DFT results

At the r2SCAN+rVV10 level, the reaction Zr(C2H5)* + F* + Zn(C2H5)2(g) → Zr(C2H5)2* + ZnF(C2H5)(g) at a top Zr atom (originally bonded to 6 F) on ZrF4 in amorphous form (1.39 nm² cell) (remark: not checked against measurements; one site of one small amorphous model) shows a reaction energy of the ligand's uptake of 1.31 eV.

At the ωB97M-V//r2SCAN+rVV10 level, the reaction Hf(CH3)3* + F* + Al(CH3)3(g) → Hf(CH3)4* + AlF(CH3)2(g) at a top Hf atom (originally bonded to 6 F) on HfF4(-111) (1.78 nm² cell) (remark: not checked against measurements) shows a reaction energy of the ligand's uptake of 1.03 eV.

At the r2SCAN+rVV10 level, the reaction Zr(acnac)* + Hacnac(g) → Zr(acnac)2* + H* (on O) (acnac = 4-iminopent-2-en-2-olate) at a top Zr atom (originally bonded to 6 O) on pristine monoclinic ZrO2(-111) (1.33 nm² cell) (remark: not checked against measurements; a state may be metastable) shows a reaction energy of the ligand's uptake of -1.44 eV.

According to RPBE//r2SCAN+rVV10, the reaction HfI3* + F* + HI(g) → HfI4* + HF(g) at a top Hf atom (originally bonded to 6 F) on amorphous HfOF2 (1.39 nm² cell) (remark: not checked against measurements; a state may be metastable; one site of one small amorphous model) has a reaction energy of the ligand's uptake of 1.27 eV.

At the HSE06-D3(BJ)//r2SCAN+rVV10 level, the reaction Al* + DME(g) → Al(DME)* (DME = 1,2-dimethoxyethane) at a top Al atom (originally bonded to 6 F) on α-AlF3(01-12) at its sixfold site (1.92 nm² cell) (remark: not checked against measurements) shows a reaction energy of the ligand's uptake of -2.39 eV.

According to HSE06-D3(BJ)//r2SCAN+rVV10, the reaction Sr* + F* + NH3(g) → Sr(NH2)* + HF(g) at a top Sr atom (originally bonded to 7 F) on SrF2 surface with (111) orientation (1.29 nm² cell) (remark: not checked against measurements) has a reaction energy of the ligand's uptake of 1.93 eV.